Compound & System & Method & Remark & Energy relative to AcB CbA stacking [meV per unit cell] & Interlayer spacing between the facing atomic planes [Å] \\
\hline
bilayer of PtSSe (S-Pt-Se from the bottom) on PtSSe (Se-Pt-S from the bottom) in AcB BaC stacking & sites lettered from the bottom, anions in capitals & r2SCAN+rVV10 & not checked against measurements & 87.45 & 3.688 \\
bilayer of SnSSe (S-Sn-Se from the bottom) on SnSSe (Se-Sn-S from the bottom) in AcB BaC stacking & sites lettered from the bottom, anions in capitals & optB86b-vdW & not checked against measurements; sensitive to the choice of valence shells & 72.60 & 3.661 \\